Simulation summary

HSE06 on r2SCAN geometries predicts that an In atom (bonded to 5 O; 3.64 Å from the defect) at interstitial H (charge +1; as a hydroxyl; nearest metals Ga at 2.3 Å, Zn at 2.6 Å, Zn at 2.9 Å, Zn at 3.6 Å and Zn at 3.6 Å) in low-density amorphous InGaZnO4 (5.53 g/cm³) (remark: such values missed their lab check, which had only other elements; a learned potential made the glass; includes a lasting rearrangement of the glass) has a ¹¹⁵In C_Q of 184 MHz.
r2SCAN+rVV10 gives the band of the antisymmetric C-H stretch of CH3 bonded to Al and Si (one mode per cell) at the reacting site after the step SiMe3(NMe2) → SiMe3* + NMe2* on bare AlN(10-10) (simulation cell of 0.9 nm²) (remark: the product may have lower forms) a wave number (harmonic) of 3001 cm-1, an anharmonic frequency (Morse estimate) of 2870 cm-1 and a vibrational wavenumber in the harmonic approximation with hydrogen exchanged for deuterium of 2219 cm-1.
B3LYP-D4/C-PCM gives the second intermediate in the aqueous cleavage of the B-O bond of B(OH)2-OH by H2O2 (keeping its O-O bond) (3 further explicit waters, etchant at 1 mol/L, associative path; at this point: adduct) a r(B–O_leaving) of 1.609 angstrom.
r2SCAN+rVV10 gives the reaction butanal → C4H8O* (in which the surface's Si-N bond parts) on amorphous Si3N4 with 4.3 NH2 and 4.3 NH per nm² (1.16 nm² cell) (remark: this method missed its lab check on barriers; its edge-sharing tetrahedra may be unusually reactive; one patch of a glass that a learned potential made; the slab has a lower form) an activation barrier from the adsorbed state of 0.79 eV and a transition-state energy referenced to the reactants at infinite separation of 0.08 eV.
HSE06 on r2SCAN geometries gives a Ga atom (bonded to 4 O; 3.23 Å from the defect) at an O vacancy (charge 0; the missing O was bonded to 1 Ga and 3 Zn; nearest metals Zn at 2.1 Å, Zn at 2.1 Å, Zn at 2.5 Å, Ga at 2.6 Å and Ga at 3.1 Å) in amorphous mixed oxide of indium, gallium and zinc in the atomic proportions 1:3:6 (remark: such values missed their lab check; a learned potential made the glass) a nuclear quadrupole coupling constant C_Q of ⁷¹Ga of 15.1 MHz.
PBE0-D3(BJ)/SMD//B3LYP-D4 predicts that Si-Ge bond oxidation by CH3CO3H(aq) (SiGe under native oxide, cluster model Si(OSiH3)2(GeH3)-GeH3) (extra explicit H2O: 3, etchant: 1 mol/L, reaction type: multistep oxidation) (remark: this method missed its lab check) has a G_rel of the reactant complex (RC) at 25 °C, with the infinitely separated reactants set to zero of 24.6 kJ mol⁻¹, a relative Gibbs energy of the intermediate adduct (25 °C, separated reactants taken as zero) of 64.0 kJ mol⁻¹, a Gibbs energy of the second transition state relative to the separated reactants (Ge-O forms, Si-Ge breaks, O-O breaks and 2 H transfers, 25 °C) of 73.2 kJ/mol and a G(product complex) − G(separated reactants) at 25 °C of -433.0 kJ mol⁻¹.
rev-vdW-DF2 gives the surface reaction WO2Cl2* + SiH3* ⟶ WO2Cl* + SiH3Cl* on the Si-terminated tetragonal WSi2(112) slab (remark: this method missed its lab check) a ΔE‡ from the separately adsorbed reactants of 1.15 eV.
optB88-vdW//rev-vdW-DF2 predicts that Ni(PF3) on the Ni/Si-terminated NiSi(010) surface (b < a < c setting) (remark: the same calculation in rev-vdW-DF2 missed its lab check) has a formation energy relative to Ni(s), HF(g), PH3(g) and H2(g) of -3.41 eV.
HSE06 hybrid DFT predicts that Cl on O's site in amorphous In-Ga-Zn oxide (In:Ga:Zn = 10:1:1) (Fermi level at the conduction band minimum, against ½Cl2 and ½O2) (remark: a learned potential made the glass; not checked against measurements; the sites that gave a value needn't be typical; some sites trap no further electrons; some of its traps are shallow in r2SCAN, and may ionise in a larger cell) has a standard deviation of the defect formation energy across sites (q = -1) of 0.57 eV.
harmonic transition-state theory on rev-vdW-DF2 predicts that the dissociation of Al(CH3CH(CH2)CH3)2(acac)* into Al(CH3CH(CH2)CH3)(acac)* and CH3CH(CH2)CH3* on Al/Ni-terminated NiAl(110) (acac: acetylacetonate) (remark: this method missed its lab check on barriers) has a log10 k_fwd (s⁻¹) at 200 °C of 6.2, a log10 k_fwd (s⁻¹) at 300 °C of 7.5, a log10 k_fwd (s⁻¹) at 400 °C of 8.4, a log10 of the site-normalized backward rate constant in s⁻¹ at unit coverages, 300 °C of 2.4 and a log10 of the probability of reaction per surface impingement from the gas at 300 °C of -3.4.
PBEsol on HSE06 geometries predicts that the (Pt_Si–N_Si) defect complex in Si (charge 0, spin 1/2, about C1 symmetry, nucleus: Si with 4 Si at 2.35 to 2.38 Å, 3.81 Å from the atom with the most spin) (remark: this charge is never the stable one; the isotropic part lacks core polarization) has a ²⁹Si a_iso of -31.4 MHz and an axial component b of the ²⁹Si hyperfine tensor (A∥ = a + 2b) of -3.48 MHz.
ωB97M-V/SMD//B3LYP-D4 with 12 explicit outer waters predicts that C2H6O2(aq) (singlet, protonated at alcohol O ×2; ligand, in any protonation state: ethylene glycol) has an average summed intrinsic atomic orbital charge of the outer-sphere waters of -0.04 e.
DD-RSH-CAM gives an Ir_B center in h-BN (remark: spin-orbit coupling matters here, and is left out; less sure for a partly filled d or f shell) a (2+/+) CTL above the VBM of 0.68 eV, a (2+/+) CTL below the CBM of 6.05 eV, a (+/0) CTL above the VBM of 2.22 eV, a (+/0) CTL below the CBM of 4.51 eV, a (0/-) CTL above the VBM of 4.51 eV and a (0/-) CTL below the CBM of 2.22 eV.
r2SCAN molecular dynamics predicts that one impact of a neutral 5 eV Cl atom on MoS2 monolayer (incident along the normal, aimed at a point 0.1 Å from the highest Mo atom, on a line that passes 1.77 Å from S at the top and 1.80 Å from S at the top, slab at 0 K, depths below the host's highest atom, negative above it) (remark: one trajectory, not a mean) has a nearest-neighbor distance of the projectile at t = 97.5 fs of 2.47 angstrom, a nearest-neighbor distance of the projectile at t = 116.5 fs of 2.66 angstrom, a nearest-neighbor distance of the projectile at t = 136 fs of 3.19 angstrom and a nearest-neighbor distance of the projectile at t = 156.6 fs of 3.85 angstrom.
r2SCAN+rVV10 predicts that a surface Co atom (bonded to 7 Si, and to Cl of the adsorbate; 0.5 Å below the adsorbate-free surface's top heavy atom) beside reacted InCl3 (split into Cl2In (on Co and Si) and Cl (on Co and Si)) on Si-terminated bare CoSi2(111) surface (outermost trilayer Si-Co-Si) (surface coverage 0.91 nm⁻²) (remark: other products may be lower) has a min. Co-Si bond distance of 2.28 angstrom, a Co-Si bond length (max) of 2.37 angstrom and a Co–Cl(ads) bond length of 2.40 angstrom.
PW6B95-D3(BJ)//ωB97X-D3(BJ) predicts that the gas-phase reaction WCl5 + Si(OCH3)(OSiH3)3 → W(CH3O)Cl4 + SiCl(OSiH3)3 (second reactant: a molecular model of a methoxy group; surface modeled: silica) (remark: not checked against measurements; strong spin-orbit coupling is left out) has an enthalpy change of the reaction at 298 K of -23.1 kJ mol⁻¹.
r2SCAN meta-GGA predicts that a Ta_Si center in 4H-SiC (space group P6_3mc) (minimum-energy configuration at every charge state) (remark: not checked against measurements) has a lowest principal value of the force dipole tensor at defect charge q = 0 (positive when it dilates the crystal) of 6.3 eV, a middle principal value of the elastic dipole tensor Pij at q = 0 (positive = expands the crystal) of 13.0 eV and a largest principal value of the elastic dipole tensor in charge state 0 (positive for lattice expansion) of 16.6 eV.
r2SCAN+rVV10 predicts that benzene adsorbed on bare RuO2(110) (undissociated, 0.85 molecules/nm²) (remark: the slab's magnetism is unchecked; the slab's magnetism is probably much exaggerated) has a Bader charge on the adsorbate (net, positive for electron loss) of 1.02 e, an adsorption-induced work function change of -1.01 eV and an absolute net spin population of the adsorbate from Hirshfeld analysis of 0.04 μB.
r2SCAN meta-GGA predicts that H interstitial in amorphous In2O3 (charge state -1, H bonded to two In atoms (1.75 and 2.23 Å), closest O 2.38 Å away from H) (remark: a learned potential made the glass; this method's wavenumbers just missed their lab check) has a highest-frequency H vibrational mode (harmonic) of 1726 cm-1 and a QTAIM charge of H of -0.42 e.
ωB97M-V/SMD//B3LYP-D4 predicts that Ge-Ge cleavage by F⁻(aq) in SiGe modeled as the Ge(SiH3)2(OH)-GeH3 cluster (3 additional explicit water molecules, 1 M etchant, direct pathway without adduct formation) (remark: this method missed its lab check; no saddle was found, so a constrained structure stands in for it) has an electronic energy of the first transition state relative to the separated reactants (Ge-F forms and Ge-Ge breaks) of 50.4 kJ/mol.
r2SCAN meta-GGA gives Al_Ti–V_Ti defect complex in Al3Ti intermetallic (space group I4/mmm) (D0_22 structure) (remark: this method missed its lab check on diffusion in compounds) an E_f,eff (300 °C, stoichiometric composition) of 2.73 eV.
DFT-LDA predicts that (Zn, Si)-codoped w-GaN with Zn on 4.17% and Si on 4.17% of cation sites (unstressed single-domain crystal, disorder represented by a single Ga44Zn2Si2N48 quasirandom cell) (remark: not checked against measurements) has a piezoelectric modulus e33 of 0.81 C/m², a piezoelectric modulus e31 of -0.47 C/m², a piezoelectric modulus e15 of -0.32 C/m² and an effective thin-film piezoelectric coefficient e31,f of -0.67 C/m².
ωB97X-D3(BJ) predicts that gaseous BH(NH2)⁺ (singlet, cation of: amidohydridoboron) has a boron–hydrogen distance (centre to ligand) of 1.173 angstrom, a B–N distance of 1.315 angstrom and a hydrogen–boron–nitrogen angle of 180 degrees.
rev-vdW-DF2 predicts that Al(CH3)2F/γ-TiAl(110) (Al-terminated) has a ΔE_ZPE,ads of 0.01 eV, a Bader charge on the adsorbate (net) of -1.00 e, a work function change upon adsorption at one adsorbate per 1.37 nm² of 0.03 eV and a highest harmonic wavenumber of the adsorbate of 3008 cm-1.
r2SCAN meta-GGA predicts that Mg-doped wurtzite ZnO with Mg on 58.3% of cation sites (unstressed single-domain crystal, disorder represented by a single Mg28Zn20O48 quasirandom cell) (remark: the same calculation in r2SCAN+rVV10 missed its lab check) has a piezoelectric strain constant d33 of 17.5 pm/V, a piezoelectric strain constant d31 of -7.6 pm/V, a piezoelectric strain constant d15 of -8.8 pm/V and a d33,f of a substrate-clamped film along the c axis of 8.73 pm/V.
HSE06 hybrid DFT predicts that a Si_i center in trigonal Te (space group P3_121) (remark: an unsure finite-size correction; a lower state may be missing; spin-orbit coupling matters here, and is left out; a charge may not be stable; this method missed its lab check) has a (2+/+) CTL above the VBM of 0.13 eV, a (2+/+) CTL below the CBM of 0.59 eV, a (+/0) CTL above the VBM of 0.22 eV, a (+/0) CTL below the CBM of 0.50 eV, a (0/2-) CTL above the VBM of 0.68 eV and a (0/2-) CTL below the CBM of 0.05 eV.
r2SCAN+rVV10 predicts that the etch step (*O)2SiF2 + COF2(g) → (*O)SiF3 + *OCOF (COF2 breaking the Si-O back bond) on amorphous SiO2 surface with 4.1 fluorine atoms per square nanometer (fourfold-coordinated Si, initially 1.56/1.58 Å from its F neighbors and 1.60/1.61 Å from its O neighbors, 1.61 Å bond dissociates, 1.45 nm² simulation cell) (remark: one edge is a state of the slab's back; one patch of a glass that a learned potential made; one site of one small amorphous model; the surface is metastable, as it has a lower form) has a highest occupied orbital energy of the initial slab on the absolute vacuum scale of -8.84 eV and a slab LUMO energy vs. vacuum before the reaction step of -2.35 eV.
RPBE on PBEsol geometries gives Mo on Rh's site at the 1/2⟨110⟩ 60° dislocation in Rh (space group Fm-3m) (Burgers vector 1/2⟨110⟩, line along ⟨110⟩, glide plane (111), one defect per 8.0 Å of line) (remark: the same calculation in r2SCAN missed its lab check in other metals) a binding energy to the dislocation (positive = attractive) of 0.20 eV.
r2SCAN+rVV10 on rescaled r2SCAN geometries gives vacancy-trapped sulfur in Cu (space group Fm-3m) (exposed to S2 gas at 1 bar, equilibrium vacancy population, compound formation suppressed) (remark: not checked against measurements) a log10 of the sulfur solubility (atoms per host atom) at 100 °C of -2.9, a log10 of the sulfur solubility (atoms per host atom) at 400 °C of -3.2 and a log10 of the sulfur solubility (atoms per host atom) at 800 °C of -3.3.
scalar-relativistic r2SCAN predicts that an isolated neutral C–Te atom pair (unrestricted formalism, lowest electronic state obtained) has a ⟨S²⟩(R = 1 Å) of 2.01, a ⟨S²⟩(R = 1.1 Å) of 0.00, a ⟨S²⟩(R = 1.2 Å) of 0.00, a ⟨S²⟩(R = 1.3 Å) of 0.00, a ⟨S²⟩(R = 1.4 Å) of 0.00 and a ⟨S²⟩(R = 1.5 Å) of 0.00.
RPBE//rev-vdW-DF2 predicts that MoO2Cl2 adsorbed on the Si-terminated Mo3Si(110) surface (remark: the same calculation in rev-vdW-DF2 missed its lab check) has an energy of adsorption (negative = exothermic) of -0.97 eV and a formation energy relative to Mo(s), HCl(g), H2O(g) and H2(g) of -1.71 eV.
r2SCAN-D4/SMD//B3LYP-D4 predicts that the aqueous cleavage of the Si-O bond of Si(OH)3-OSiH3 (a cluster model of SiO2) by acid hydrolysis with H3O⁺ (3 further explicit waters, etchant at 1 mol/L, an alternative to the lowest path found, associative path) (remark: this method missed its lab check; probably too high, as the hydronium must stay beside the bond) has a Gibbs free energy barrier at 25 °C (largest rise from the reactants or any preceding minimum) of 85.6 kJ mol⁻¹.